{"compound": "Ti–N bond cleavage in TiF3-NH2 (a cluster model of an oxidized titanium nitride surface) by HF in aqueous solution", "system": "3 extra explicit H2O, [etchant] = 1 M, incoming ligand coordinates to the metal first", "method": "LC-ωPBE-D3(BJ)/SMD//B3LYP-D4", "remark": "this method missed its lab check; the metal has fewer neighbors than in many solids, so may react far more easily than its film; the metal may hold too few waters; ωB97M-V's barriers on metals are below measured ones", "Gibbs energy barrier at 25 °C (largest rise from the reactants or any minimum reached first) [kJ/mol]": 63.4, "log10 of the Eyring rate per bond in s⁻¹ (25 °C, 1 mol/L of etchant)": 1.7}
{"compound": "Al-N bond breaking by HF2⁻(aq) in AlN modeled as an AlF2(H2O)-NHAl(OH)2(H2O) cluster", "system": "3 extra explicit H2O, [etchant] = 1 M, incoming ligand coordinates to the metal first", "method": "ωB97M-V/SMD//B3LYP-D4", "remark": "this method missed its lab check; the metal has fewer neighbors than in many solids, so may react far more easily than its film; the metal may hold too few waters; ωB97M-V's barriers on metals are below measured ones; forms with a further bridge, which can be much lower, were left out", "Gibbs energy barrier at 25 °C (largest rise from the reactants or any minimum reached first) [kJ/mol]": 35.4, "log10 of the Eyring rate per bond in s⁻¹ (25 °C, 1 mol/L of etchant)": 6.6}
{"compound": "Zn(OH)(H2O)2–TeH + H2O (aqueous Zn–Te cleavage, ZnTe cluster model)", "system": "hydrolysis in pure water, 3 additional explicit water molecules", "method": "ωB97M-V/SMD//B3LYP-D4", "remark": "this method missed its lab check; the vibrations don't confirm a saddle; the metal has fewer neighbors than in many solids, so may react far more easily than its film; the metal may hold too few waters; ωB97M-V's barriers on metals are below measured ones", "Gibbs energy barrier at 25 °C (largest rise from the reactants or any minimum reached first) [kJ/mol]": 47.3, "log10 of the Eyring rate per bond in s⁻¹ (25 °C, in pure water)": 4.5}
{"compound": "the aqueous oxidation of the Si-Si bond of Si(OH)3-SiH2SiH3 (a cluster model of silicon) by peracetic acid", "system": "3 further explicit waters, etchant at 1 mol/L, multistep oxidation", "method": "LC-ωPBE-D3(BJ)/SMD//B3LYP-D4", "remark": "this method missed its lab check", "Gibbs energy barrier at 25 °C (largest rise from the reactants or any minimum reached first) [kJ/mol]": 90.0, "log10 of the Eyring rate per bond in s⁻¹ (25 °C, 1 mol/L of etchant)": -3.0}